Simulation summary

triclinic ZnTlF6 (P-1, no. 2), with the lattice vectors of HgTlF6 by r2SCAN+D3(BJ) => mean distance to the nearest neighbour 1.967 Å, mean distance from the Zn site to its 4 nearest neighbours 1.904 Å
Ta3AlC (Cmcm), on the lattice of Ta3GaC by r2SCAN meta-GGA => mean distance to the nearest neighbour 2.275 Å, mean distance from the Al site to its 8 nearest neighbours 2.701 Å
rhombohedral CsNa2As (R3m, no. 160), with the lattice vectors of CsNa2P by r2SCAN meta-GGA => mean distance to the nearest neighbour 3.061 Å, mean distance from the As site to its 6 nearest neighbours 2.932 Å
orthorhombic SrCaSn2O6 (Imm2, no. 44), with the lattice vectors of SrPbSn2O6 by HSE06 hybrid DFT => mean distance to the nearest neighbour 2.152 Å, mean distance from the Ca site to its 5 nearest neighbours 2.466 Å
Hf2CuH2 (I4/mmm), on the lattice of Hf2PdH2 by r2SCAN meta-GGA => mean distance to the nearest neighbour 2.243 Å, mean distance from the Cu site to its 20 nearest neighbours 3.142 Å
trigonal LaPtI (P-3m1, no. 164), (0001) in-plane biaxial strain of +2.25%, no out-of-plane cell relaxation by HSE06+D3 => mean distance to the nearest neighbour 3.016 Å, shortest distance from Pt to its first shell of neighbours 2.702 Å, longest distance from Pt to its first shell of neighbours 3.008 Å
cubic TiOsCoGa (F-43m, no. 216), with the lattice vectors of TiFeCoGa by r2SCAN meta-GGA => mean distance to the nearest neighbour 2.493 Å, mean distance from the Os site to its 8 nearest neighbours 2.493 Å
BeTe (F-43m), +2.25% shear strain between [110] and [001] by r2SCAN meta-GGA => mean distance to the nearest neighbour 2.436 Å, shortest distance from Be to its first shell of neighbours 2.436 Å, longest distance from Be to its first shell of neighbours 2.464 Å